DFT results

When Eu<sub>2</sub>STe (P4/mmm, tetragonal) is calculated with PET-OMat-S (machine-learned potential), the bulk modulus is 41 GPa. When CuCo (P4/nmm, tetragonal) ((2,2) superlattice) is calculated with GGA-PBE, the density of states within about 0.4 eV of the Fermi level is 0.867 states/eV per atom, the spin polarisation near the Fermi level is -57.13 %, the largest spin moment on one atom is 1.563 μB, the Drude plasma energy (mean over directions) is 6.295 eV, the Drude plasma energy (in the basal plane) is 6.559 eV and the Drude plasma energy (along c) is 5.733 eV. We ran DFT-LDA on a sheet of GeSb2S4 (two layers, parallel, S over S) and found that its binding energy of the two layers is 0.127 J/m². We ran PET-MAD-S 1.6 (machine-learned potential) on NaCsTe (P4/nmm, tetragonal) and found that its volume is 40.1 Å³ per atom.